- InAl7N8 [Cm, No. 8], N-site B (B(N)), alloy with ordered site occupancy, 2a crystallographic site with 4 adjacent aluminum atoms, 1.94 Å away on average: DFT-HSE06 closest boron–nitrogen distance, charge state +4 1.49 Å, displacement of B from the lattice site in charge state +4 1.89 Å, closest boron–aluminum distance, charge state +1 2.20 Å, displacement of B from the lattice site in charge state +1 0.06 Å, closest boron–aluminum distance, charge state 0 2.11 Å, displacement of B from the lattice site in charge state 0 0.01 Å
- alpha-silicon nitride [P31c, No. 159], B at an interstitial site (B(i)): DD-RSH-CAM (remark: the guest may have taken a host atom's site) closest boron–nitrogen distance, charge state +1 1.46 Å